Calculated properties

monoclinic Ga2O3, Au dopant on a Ga site, charge 0, on the Ga site with 6 O at 1.94 to 2.07 Å, atom: O with 2 Ga at 1.86 to 1.98 Å and 1 Au at 2.02 Å, 2.0 Å from the defect; HSE06 ΔSCF on r2SCAN geometries (remark: such values missed their lab check); ΔE_B(O 1s) relative to the same site in the perfect lattice 0.30 eV; O 1s core-level shift with respect to the site-averaged pristine bulk value 0.07 eV
SiO2 film on the Si(111) substrate, O atom (bonded to 2 Si at 1.63 to 1.65 Å with an angle of 141°; 4.1 Å from the defect's centre; 0.8 Å into the amorphous SiO2 from the interface) at a Si dangling bond (backed by three Si, a centre of the Pb family) (charge +1; 1.3 Å into the Si from the interface) in a stack; r2SCAN ΔSCF on HSE06 geometries (remark: atoms' shifts narrowly missed their lab check; one small model of the interface; a final state kept from drawing electrons into an empty level); ΔBE (O 1s, same atom, with defect minus without) 0.32 eV
α-cristobalite SiO2(101) surface with 4.9 single silanol groups per nm², O atom (in Cl3GeH2HfO3; bonded to Ge and Hf) of the adsorbed product of the step Ge-O-H* + HfCl4 → Ge-O-HfCl3* + HCl (earlier: GeCl4 binds at O-H and loses Cl as HCl, then H2O replaces the grafted group's Cl with OH, releasing HCl (three times)), coverage 0.61 per nm²; r2SCAN ΔSCF on r2SCAN+rVV10 geometries (remark: not checked against measurements; the product may have lower forms); O 1s BE shift from O with 2 bonded H neighbors in H2O vapor -2.93 eV; O 1s initial-state shift vs. O bound to 2 H in H2O(g) 0.44 eV; O 1s BE shift due to final-state effects, referenced to O with 2 bonded H neighbors in H2O vapor -3.37 eV
amorphous In2O3, hydroxyl's O at interstitial H (charge +1); HSE06 ΔSCF on r2SCAN geometries (remark: a learned potential made the glass; without the cell's charged background, about 0.2 eV higher per unit of positive charge; some sites aren't minima in HSE06; some sites include a lasting rearrangement of the glass); site-averaged O 1s CLS (16 sites, site BE minus mean O BE in the defect-free film) 1.63 eV; O 1s BE shift vs. the defect-free film's O mean (lowest of 16 sites) 0.88 eV; highest of 16 site-resolved oxygen 1s binding-energy shifts, with the oxygen mean in the defect-free film taken as zero 2.38 eV; avg. ΔBE(O 1s) (4 sites bonded to 2 In, vs. mean O BE of the defect-free film) 1.38 eV; avg. ΔBE(O 1s) (11 sites bonded to 3 In, vs. mean O BE of the defect-free film) 1.73 eV
monoclinic HfO2 (P21/c), interstitial Ti, charge +4, atom: O with 1 Ti at 1.83 Å and 3 Hf at 2.22 to 2.26 Å, 1.8 Å from the defect; HSE06 ΔSCF on r2SCAN geometries (remark: such values missed their lab check); ΔE_B(O 1s) relative to the same site in the perfect lattice 2.21 eV; O 1s core-level shift with respect to the site-averaged pristine bulk value 1.95 eV
fully H-covered Si(111) (one terminal H per top Si), O atom (in H2O4Ru; bonded to Ru, and to 2 Si of the surface; one of 2 alike) of reacted RuO4 (split into Ru (on Si), 2 × OH (with H from the slab, on Si) and 2 × O (on Si)), coverage 0.87 per nm²; HSE06 ΔSCF on r2SCAN+rVV10 geometries (remark: not checked against measurements; other products may be lower; less sure, as electrons probably drifted into a level that the hole pulls down); chemical shift ΔE_b of the oxygen 1s binding energy relative to oxygen bonded to ruthenium in RuO4 vapour -3.20 eV
bare NiAl(110), O atom (in CO; bonded to C) of reacted Cr(CO)6 (split into C5CrO5 (on Al and Ni) and CO (on Ni)), coverage 1.08 per nm²; PBEsol ΔSCF on r2SCAN+rVV10 geometries (remark: not checked against measurements; other products may be lower); BE(O 1s) + Φ(adsorbate-free surface) − BE(O 1s, O bonded to C in Cr(CO)6 gas) -2.72 eV
HfO2 (monoclinic, (010) orientation) between TiN(001) electrode layers, O atom (bonded to 3 Hf at 2.04 to 2.13 Å; 2.6 Å from the defect's centre; 4.3 Å into the monoclinic HfO2(010) from the electrode's outer plane) at F on O's site (2.1 Å into the monoclinic HfO2(010) from the electrode's outer plane) in a stack; r2SCAN ΔSCF (remark: atoms' shifts narrowly missed their lab check; one small model of the interface; the stack has a lower, rebuilt form; includes a wider rearrangement of the stack; atoms move off their sites); ΔBE (O 1s, same atom, with defect minus without) 1.22 eV
hydroxylated α-Al2O3(0001) slab carrying 15.3 bridging OH groups per square nanometer of surface, O atom (in a molecule with no bond to the surface; bonded to H and C; accepting an H bond from O, donating an H bond to O) of intact adsorbed acetylacetone (enol), coverage 0.73 per nm²; PBEsol ΔSCF on r2SCAN+rVV10 geometries (remark: not checked against measurements); core-level O 1s binding-energy shift (relative to O bonded to H and C in gaseous Hacac) -0.74 eV
a-InGaZnO4 cooled at a rate of 3 × 10¹² K/s, O atom (neighbours Ga at 1.79 Å (which has 3 O), In at 2.14 Å (5 O), In at 2.25 Å (6 O); 1.99 Å from the defect) at an O vacancy (charge +2; the missing O was bonded to 1 In and 2 Ga; nearest metals Ga at 2.2 Å, In at 2.5 Å, Ga at 2.7 Å, Ga at 3.2 Å and In at 3.7 Å); HSE06 ΔSCF on r2SCAN geometries (remark: not checked against measurements; a learned potential made the glass; includes a lasting rearrangement of the glass; without the cell's charged background, about 0.2 eV higher per unit of positive charge); O 1s XPS binding energy shift vs. the mean over O atoms in the defect-free film 0.44 eV
Al2O3 on the As-terminated (001) face of In0.5Ga0.5As, O atom (bonded to 4 Al at 1.88 to 2.15 Å; 1.8 Å into the amorphous Al2O3 from the interface) in a stack; r2SCAN ΔSCF on HSE06 geometries (remark: atoms' shifts narrowly missed their lab check; one small model of the interface; the alloy is an ordered stand-in); O 1s core-level shift with respect to the mean binding energy in the a-Al2O3 interior -0.45 eV
a-InGaZnO (In:Ga:Zn = 2:1:3), O atom (of those within 4 Å) whose 1s level changes most at an O vacancy holding one H (charge +1); r2SCAN ΔSCF (remark: not checked against measurements; a learned potential made the glass; without the cell's charged background, about 0.2 eV higher per unit of positive charge); site-averaged O 1s CLS (6 sites, site BE minus mean O BE in the defect-free film) -0.03 eV; O 1s BE shift vs. the defect-free film's O mean (lowest of 6 sites) -0.55 eV; highest of 6 site-resolved oxygen 1s binding-energy shifts, with the oxygen mean in the defect-free film taken as zero 0.72 eV
m-HfO2(001)/a-SiO2 heterostructure, O atom (bonded to 3 Si at 1.82 to 1.83 Å; 5.0 Å from the defect's centre; 3.3 Å into the amorphous SiO2 from the interface) at an O vacancy (charge +2; 0.5 Å into the monoclinic HfO2 from the interface) in a stack; HSE06 ΔSCF (remark: atoms' shifts narrowly missed their lab check; one small model of the interface; atoms move off their sites; includes this model's interface dipole; not converged with the cell's size); O 1s core-electron binding energy (CEBE) minus its mean inside the monoclinic HfO2 without the defect 4.46 eV
4H-SiC, complex of a F dopant on a C site and an O interstitial defect, 4H polytype, charge +1, on the C site with 4 Si at 1.89 Å, atom: O with 2 Si at 1.64 Å and 1 F at 2.07 Å, part of the defect; HSE06 ΔSCF on r2SCAN geometries (remark: such values missed their lab check); ΔE_B(O 1s) relative to O_C (q = +2) -2.54 eV
clean InP(110), O atom (bonded to H and C, and to In of the surface) of intact adsorbed MeOH, coverage 0.68 per nm²; r2SCAN ΔSCF on r2SCAN+rVV10 geometries (remark: not checked against measurements); O 1s CLS (ref. O bonded to H and C in MeOH gas) -0.81 eV; initial-state part of the O 1s shift (relative to O bonded to H and C in gaseous MeOH) 1.91 eV; final-state (screening) part of the O 1s shift (relative to O bonded to H and C in gaseous MeOH) -2.72 eV
amorphous In-Ga-Zn oxide (In:Ga:Zn = 1:3:2), O atom (neighbours Ga at 1.88 Å (which has 5 O), Zn at 2.01 Å (4 O), Zn at 2.02 Å (4 O), Ga at 2.07 Å (4 O); 2.43 Å from the defect) at interstitial H (charge -1; as H on metal; nearest metals Ga at 1.5 Å, Zn at 2.6 Å, Ga at 3.0 Å, Ga at 3.0 Å and Ga at 3.1 Å); LAK ΔSCF on r2SCAN geometries (remark: not checked against measurements; a learned potential made the glass; usually not the lowest form at this charge; without the cell's charged background, about 0.2 eV higher per unit of positive charge); O 1s XPS binding energy shift vs. the mean over O atoms in the defect-free film -0.14 eV
amorphous In-Ga-Zn oxide (In:Ga:Zn = 1:1:2), O atom (of those within 4 Å) whose 1s level changes most at an O vacancy (charge +2); LAK ΔSCF on r2SCAN geometries (remark: not checked against measurements; a learned potential made the glass; without the cell's charged background, about 0.2 eV higher per unit of positive charge; some sites aren't minima in HSE06; most sites include a lasting rearrangement of the glass); site-averaged O 1s CLS (19 sites, site BE minus mean O BE in the defect-free film) 0.27 eV; O 1s BE shift vs. the defect-free film's O mean (lowest of 19 sites) -0.95 eV; highest of 19 site-resolved oxygen 1s binding-energy shifts, with the oxygen mean in the defect-free film taken as zero 1.11 eV; chemical shift of the O 1s binding energy with respect to its average in the defect-free film, averaged over the 3 O atoms bound to 1 Ga and 3 Zn 0.89 eV; O 1s XPS binding-energy shift from the element's average in the defect-free film (mean over the 5 sites with a bonding environment of 1 In, 1 Ga and 2 Zn) 0.31 eV
wurtzite ZnO, complex of a S dopant on an O site and a S dopant on an O site, charge +2, atom: O with 4 Zn at 1.86 to 2.03 Å, 3.3 Å from the defect; r2SCAN ΔSCF (remark: such values missed their lab check); ΔE_B(O 1s) relative to the perfect crystal 0.93 eV; O 1s initial-state CLS vs. defect-free bulk 0.96 eV; core-hole screening component of the oxygen 1s XPS chemical shift vs. the defect-free crystal -0.03 eV
rutile GeO2 (P42/mnm), As on Ge's site next to a vacancy of Ge, charge -3, atom: O with 2 Ge at 1.75 to 1.76 Å, 2.0 Å from the defect; PBEsol ΔSCF on r2SCAN geometries (remark: such values missed their lab check); ΔE_B(O 1s) relative to the perfect crystal -2.53 eV
amorphous Hf0.5Zr0.5O2 on amorphous SiO2, O atom (bonded to 2 Si at 1.63 Å with an angle of 130°; 5.9 Å into the amorphous SiO2 from the interface) in a stack; r2SCAN ΔSCF on HSE06 geometries (remark: atoms' shifts narrowly missed their lab check; one small model of the interface; includes this model's interface dipole); O 1s core-level shift with respect to the mean binding energy in the a-Hf0.5Zr0.5O2 interior 2.07 eV
a-InGaZnO (In:Ga:Zn = 2:1:2), O atom (of a hydroxyl; neighbours Ga at 1.90 Å (which has 4 O), Zn at 2.06 Å (4 O), Zn at 2.24 Å (5 O); H at 1.008 Å; 1.01 Å from the defect) at interstitial H (charge -1; as a hydroxyl; nearest metals Zn at 2.3 Å, Ga at 2.5 Å, Ga at 2.5 Å, Zn at 2.6 Å and Zn at 2.8 Å); r2SCAN ΔSCF (remark: a learned potential made the glass; metals trap two of the electrons, and in HSE06 such forms are almost never as stable as charge +1; without the cell's charged background, about 0.2 eV higher per unit of positive charge); O 1s XPS binding energy shift vs. the mean over O atoms in the defect-free film 1.33 eV
clean RuAl(110), O atom (in O3Ru; bonded to Ru, and to 2 Al and Ru of the surface) of reacted RuO4 (split into O2Ru (on Al and Ru) and 2 × O (on Al and Ru)), coverage 1.00 per nm²; r2SCAN ΔSCF on r2SCAN+rVV10 geometries (remark: not checked against measurements; other products may be lower); BE(O 1s) + Φ(adsorbate-free surface) − BE(O 1s, O bonded to Ru in RuO4 gas) -4.69 eV; ΔBE_initial(O 1s) vs. O bonded to Ru in RuO4(g), with Φ of the adsorbate-free surface added -1.92 eV; core-hole screening part of the O 1s CLS relative to O bonded to Ru in an isolated RuO4 molecule, with the pre-adsorption surface work function added to the binding energy -2.77 eV
SiO2/Si0.75Ge0.25(110) system with the in-plane lattice parameter fixed to that of Si, O atom (bonded to 2 Si at 1.62 Å with an angle of 147°; 1.6 Å from the defect's centre; 1.9 Å into the amorphous SiO2 from the interface) at a Si dangling bond (backed by two O and one Si) (charge 0; spin moment 1 μB; 1.4 Å into the amorphous SiO2 from the interface) in a stack; r2SCAN ΔSCF on HSE06 geometries (remark: atoms' shifts narrowly missed their lab check; one small model of the interface; the mean of any spin-split line); ΔBE (O 1s, same atom, with defect minus without) -0.09 eV
amorphous In-Ga-Zn oxide (In:Ga:Zn = 10:1:1), hydroxyl's O at interstitial H (charge -1; with two electrons trapped on metals); HSE06 ΔSCF on r2SCAN geometries (remark: a learned potential made the glass; without the cell's charged background, about 0.2 eV higher per unit of positive charge; most sites may ionize in a larger cell; some sites aren't minima in HSE06; most sites include a lasting rearrangement of the glass; most sites are probably less stable than at charge +1); site-averaged O 1s CLS (17 sites, site BE minus mean O BE in the defect-free film) 1.46 eV; O 1s BE shift vs. the defect-free film's O mean (lowest of 17 sites) 0.40 eV; highest of 17 site-resolved oxygen 1s binding-energy shifts, with the oxygen mean in the defect-free film taken as zero 2.19 eV; avg. ΔBE(O 1s) (4 sites bonded to 2 In, vs. mean O BE of the defect-free film) 1.19 eV; chemical shift of the O 1s binding energy with respect to its average in the defect-free film, averaged over the 3 O atoms bound to 2 In and 1 Zn 1.64 eV; avg. ΔBE(O 1s) (7 sites bonded to 3 In, vs. mean O BE of the defect-free film) 1.48 eV